With r2SCAN+rVV10//rev-vdW-DF2, we obtain for CH3Cl adsorbed on the Mo(321) surface (remark: the same calculation in rev-vdW-DF2 missed its lab check) an E_ads (negative if bound) of -1.03 eV and a ΔEf (vs. CH4(g), HCl(g), H2(g)) of -0.08 eV.
With RPBE//rev-vdW-DF2, we obtain for the reaction Ir(EtCp)(chd)(g) + 3/2 HCHO(g) → Ir(s) + C6H6(g) + 7/2 C2H4(g) + 3/2 CO(g) (chd: 1,3-cyclohexadiene) (remark: this method missed its lab check, putting depositions too far uphill) a reaction energy (electronic) of 0.14 eV, a Gibbs free energy of reaction at 200 °C and 1 bar partial pressure of each gas of -2.86 eV, a Gibbs free energy of reaction at 300 °C and 1 bar partial pressure of each gas of -3.43 eV and a Gibbs free energy of reaction at 400 °C and 1 bar partial pressure of each gas of -4.00 eV.
With PBE0-D3(BJ), we obtain for the gas-phase reaction PbCl4 → PbCl3 + Cl a R(Pb-Cl_LG) in the reactant, LG = leaving group of 2.374 Å, a total Wiberg-Mayer bond index to the leaving ligand of 0.82, a relaxed bond stiffness (inverse compliance) of the bond being cleaved of 214 N/m, a total Bader charge of the departing ligand in the reactant complex of -0.43 e and a De (frozen fragment geometries) of 255 kJ/mol.
With PBEsol, we obtain for Zn at the coincidence-site interface formed by Ru(0001) and 3C-SiC(111) with Si termination (one solute atom per 0.76 nm², matched at 4:3 surface cells, rotated by 30°, SiC strained by 1.4% and 1.4%) (remark: the same calculation in r2SCAN missed its lab check; an idealized interface, with no sites tried inside the SiC; includes a transfer of charge that parted faces wouldn't have) a Rice-Wang change in work of separation per solute atom, solute on the SiC fracture surface (negative if embrittling) of -1.08 eV.
With r2SCAN ΔSCF on r2SCAN+rVV10 geometries, we obtain for an F atom (in BF2; bonded to B; one of 2 alike) of reacted BF3 (split into BF2 (on O) and F (on Si)) on dried amorphous SiO2, with strained, exposed Si and 1.4 free OH per nm² (coverage 0.69 per nm²) (remark: not checked against measurements; one small patch, and a learned potential made the glass; the surface is metastable, as it has a lower form; other products may be lower) a F 1s core-level shift with respect to B-bound F in gaseous BF3 of -1.39 eV, an initial-state F 1s chemical shift referenced to B-bonded F in the free BF3 molecule of -0.05 eV and a F 1s final-state shift (screening part only) vs. B-bonded F in BF3(g) of -1.34 eV.
Calculations on the conversion of Ta(NH)F5* + H* to Ta(NH)F4* + HF* on the N termination of ε-TaN(10-11) with r2SCAN+rVV10//rev-vdW-DF2 (remark: the same calculation in rev-vdW-DF2 missed its lab check; freeing the products takes more than this barrier; the barrier may be far too high, as the path may not begin at the reactant's lowest pose; only an estimate, as no saddle converged; a reactant or product has no intact minimum) yield an E_act vs. separately adsorbed reactants of 1.42 eV.
With r2SCAN-D4//ωB97X-D3(BJ), we obtain for the gas-phase ion-pair formation e⁻ + In(MeCp)Me2 → InMe2⁺ + MeCp⁻ + e⁻ (remark: not checked against measurements) a thermochemical reaction threshold ΔE(0 K) of 6.73 eV.
With LAK on r2SCAN geometries, we obtain for an O atom (bonded to 1 In, 1 Ga and 1 Zn; 3.04 Å from the defect) at an O vacancy (charge 0; the missing O was bonded to 1 In, 1 Ga and 1 Zn; nearest metals Ga at 1.8 Å, In at 2.1 Å, Zn at 2.4 Å, Ga at 2.8 Å and Ga at 3.2 Å) in amorphous InGaZnO4 (remark: such values missed their lab check; a learned potential made the glass; it may ionize in a larger cell) a C_Q (e²qQ/h) of ¹⁷O of 5.39 MHz.